Simulation summary

clean TiN(100), surface Ti atom (bonded to H and 5 N; 0.1 Å below the adsorbate-free surface's top heavy atom) beside intact adsorbed AlHMe2, coverage 0.86 per nm² by r²SCAN ΔSCF on r²SCAN+rVV10 geometries (remark: its lab check passed, but had no case like this; its calibration, in a metal, may not carry over) -> BE(Ti 2p3/2) relative to the Fermi edge with single-line experimental calibration 454.74 eV